{"compound": "Ga4SiSb2Te", "space_group": "I-42m", "method": "r2SCAN+rVV10", "shear modulus μ [GPa]": 35, "Young's modulus E [GPa]": 87}